Computed values

We ran rev-vdW-DF2 on CCHCHCHO on W(110) and found that its adsorbate net charge from Bader charge analysis is -1.88 e, its adsorption-induced work function change at a coverage of one adsorbate per 1.14 nm² is -0.43 eV and its highest harmonic wavenumber of the adsorbate is 3051 1/cm.
We ran r2SCAN+rVV10 on GaEt3 adsorbed on bare C54-TiSi2(001) (molecular adsorbate, areal density 0.64 nm⁻²) (remark: the thin slab distorts; the surface is metastable, as it has a lower form; at best metastable, as a reacted form is lower in r2SCAN+rVV10) and found that its Q_Bader(adsorbate), net is -0.46 e and its adsorption-induced work function change is -0.22 eV.